optB86b-vdW run on AuInO2 [R-3m], N substituting for O, 25% N finished: DOS within ~0.4 eV of EF = 0.464 states/eV per atom
PBE+D3(BJ) run on W₂MoS₆ [Cm] finished: mean interlayer spacing ⟨d⟩ = 6.016 Å
WC run on PdAsSe [P2₁3], (110) slab, slab thickness = 8.6 Å finished: electron work function = 5.1 eV
PBE0@PBE run on 8H-zinc(II) sulfide, Te_S defect (site 1 of 4), site fraction 1/24 finished: calculated widest band gap in the vicinity of the Fermi level = 3.435 eV, calculated highest occupied to lowest unoccupied eigenvalue gap = 3.435 eV [observed: undoped ZnS (8H, P63mc): band gap 3.83 eV]